Calculated properties

zirconium hafnium niobium nitride (ZrHfNbN₃) [#156] was studied in MACE-MPA-0 (machine-learned potential), where its formation energy equals -1.53 eV/atom.

Within MACE-MPA-0 (machine-learned potential), potassium gold phosphide (KAuP₂) [#8] is found to have a lowest zone-center optical phonon frequency (negative if imaginary) of 66.41 cm⁻¹.

BaPtSe [P63/mmc] was studied in PBEsol, where its elastic stiffness constant C44 equals 30.11 GPa, its Poisson's ratio (Hill) equals 0.323, its longitudinal sound velocity vl (polycrystalline) equals 3.489 km s⁻¹, its isotropic aggregate VS equals 1.784 km s⁻¹ and its Debye temperature from elastic constants equals 203.7 K.

Within r²SCAN, HgBe₃S₃Se [#160] (+2% uniaxial strain parallel to [11-20]) is found to have an a-axis lattice constant of 3.643 Å, a length of lattice vector c of 36.68 Å, a mass per unit volume of 4.698 g/cm3, a mean nearest-neighbour (NN) spacing of 2.146 Å, a minimum first-shell coordination distance d_min of S of 2.057 Å and a maximum first-shell bond length around sulfur of 2.234 Å.

Within HSE06, ZrSi₄C₅ [#82] (same cell size and shape as TiSi₄C₅) is found to have a calculated band gap of 2.62 eV.

Within rev-vdW-DF2, Ba₂Ca₂IBr₇ [#8] (same cell size and shape as Sr₂Ca₂IBr₇) is found to have a calculated minimum direct energy gap of 3.560 eV.

Within TASK, Ga₂Al₃P₄As [#44] (remark: doubtful) is found to have a me* of 0.34 mₑ.

MoPt₂Cu intermetallic [#123] was studied in OFR2, where its calculated band gap equals 0.00 eV.

Within PBEsol, cobalt nitride (Co₈N) [#225] is found to have a formation energy of 0.00 eV/atom.

cadmium zinc sulfide (CdZnS₂) [#115] (at 1.5 GPa) was studied in PBEsol, where its mean atomic volume equals 21.4 A^3/atom.

Within MACE-MPA-0 (machine-learned potential), sodium copper zirconium telluride (Na₂Cu₂ZrTe₄) [#12] is found to have a formation energy of -0.67 eV/atom.

rubidium gold chloride (Rb₄AuCl₃) [#65] (same cell size and shape as Rb₄AuBr₃) was studied in r²SCAN, where its mean nearest-neighbour (NN) spacing equals 3.435 Å and its Cl-site bond length averaged over the 6 nearest neighbours equals 3.447 Å.